DFT results

- an O vacancy with added H near the interface of SiO2 on Si0.75Ge0.25(110) strained to Si, 0.3 Å into the amorphous SiO2 from interface 1: HSE06 (remark: one site in one model; this method missed its lab check) (+1/0) charge transition level above the VBM of Si0.75Ge0.25 0.41 eV, (0/-1) charge transition level above the VBM of Si0.75Ge0.25 0.79 eV